We ran PBEsol on the band of the antisymmetric Si-C stretch of CH3 bonded to Si (mixed with the skeletal bend at Si bonded to two C and two O; rock of CH3 bonded to Si; one mode per cell) at the reacting site after the step O-H* + SiMe3(OEt) → O-SiMe2(OEt)* + CH4 on amorphous SiO2 with a surface OH density of 4.1 nm⁻² (1.5 nm² cell) (remark: one small patch, and a learned potential made the glass; the product may have lower forms) and found that its average length of the bonds undergoing the stretching vibration is 1.851 Å.